At the DFT-r2SCAN level, Na2LiIrO4 in #10 shows a mean phonon frequency (Na) of 227 cm-1, a mean phonon frequency (Li) of 327 cm-1, a mean phonon frequency (Ir) of 194 cm-1 and a mean phonon frequency (O) of 446 cm-1.
At the DFT-r2SCAN level, K2ScSi4O10F in I4/m shows a mean phonon frequency (K) of 126 cm-1, a mean phonon frequency (Sc) of 307 cm-1, a mean phonon frequency (Si) of 602 cm-1, a mean phonon frequency (O) of 505 cm-1 and a mean phonon frequency (F) of 271 cm-1.
At the r2SCAN+U level, LiCoF4 in P21/c shows a mean phonon frequency (Li) of 318 cm-1, a mean phonon frequency (Co) of 277 cm-1 and a mean phonon frequency (F) of 303 cm-1.
According to DFT-r2SCAN, KPuO2(CO3) in P63/mmc has a mean phonon frequency (K) of 110 cm-1, a mean phonon frequency (Pu) of 136 cm-1, a mean phonon frequency (C) of 1017 cm-1 and a mean phonon frequency (O) of 468 cm-1.